{"compound": "Ba3ZrTi2O9", "space_group": "Pmm2", "system": "+1% biaxial strain in the (010) plane", "method": "HSE06", "computed minimum direct band gap [eV]": 4.042}